Simulation summary

Within r²SCAN, the (01-12) surface of Li8Sb in P-3m1 is found to have an E_surf of 0.53 J/m².